{"formula": "reduced-density amorphous InGaZnO₄ (ρ = 5.53 g cm⁻³)", "case": "Ga atom (bonded to 4 O; 3.53 Å from the defect) at an O vacancy (charge 0; the missing O was bonded to 2 In and 1 Ga; nearest metals Ga at 1.8 Å, In at 1.8 Å, In at 2.7 Å, Ga at 2.9 Å and Zn at 3.3 Å)", "xc": "r2SCAN meta-GGA", "remark": "not checked against measurements; a learned potential made the glass; with the core hole its sign may differ", "initial-state contribution to the Ga 1s binding energy shift from the average over Ga atoms in the defect-free film [eV]": -0.11, "defect-induced initial-state shift in the Ga 1s binding energy of the same atom [eV]": 0.07}
{"formula": "a-InGaO (In:Ga = 3:1)", "case": "Ga atom (bonded to 5 O; 3.78 Å from the defect) at interstitial H (charge +1; as a hydroxyl; nearest metals In at 2.5 Å, In at 2.7 Å, In at 2.7 Å, In at 2.9 Å and In at 3.0 Å)", "xc": "r2SCAN meta-GGA", "remark": "not checked against measurements; a learned potential made the glass; includes a lasting rearrangement of the glass; without the cell's charged background, about 0.2 eV higher per unit of positive charge; with the core hole its sign may differ", "initial-state contribution to the Ga 1s binding energy shift from the average over Ga atoms in the defect-free film [eV]": -0.14, "defect-induced initial-state shift in the Ga 1s binding energy of the same atom [eV]": 0.10}
{"formula": "amorphous oxide with a metal composition of In:Ga:Zn = 1:3:2", "case": "Ga atom (bonded to 4 O; 2.37 Å from the defect) at an O vacancy holding two H (charge +2; as one H on metal and a hydroxyl; the missing O was bonded to 2 In and 1 Ga; nearest metals Ga at 1.9 Å, In at 2.1 Å, In at 2.2 Å, Ga at 3.2 Å and Ga at 3.2 Å)", "xc": "r2SCAN meta-GGA", "remark": "not checked against measurements; a learned potential made the glass; without the cell's charged background, about 0.2 eV higher per unit of positive charge; with the core hole its sign may differ", "initial-state contribution to the Ga 1s binding energy shift from the average over Ga atoms in the defect-free film [eV]": 0.01, "defect-induced initial-state shift in the Ga 1s binding energy of the same atom [eV]": 0.53}
{"formula": "amorphous Ga2O3", "case": "Ga atom (neighbours O at 1.87, 1.91, 1.91 and 2.01 Å; H at 1.72 Å; nearest metal Ga at 2.86 Å; 1.72 Å from the defect) at an O vacancy holding one H (charge -1; as H on metal; the missing O was bonded to 3 Ga; nearest metals Ga at 1.8 Å, Ga at 1.9 Å, Ga at 2.4 Å, Ga at 3.3 Å and Ga at 3.6 Å)", "xc": "r2SCAN meta-GGA", "remark": "not checked against measurements; a learned potential made the glass; metals trap two of the electrons, and in HSE06 such forms are almost never as stable as charge +1; without the cell's charged background, about 0.2 eV higher per unit of positive charge; with the core hole its sign may differ", "initial-state contribution to the Ga 1s binding energy shift from the average over Ga atoms in the defect-free film [eV]": 0.60, "defect-induced initial-state shift in the Ga 1s binding energy of the same atom [eV]": 0.74}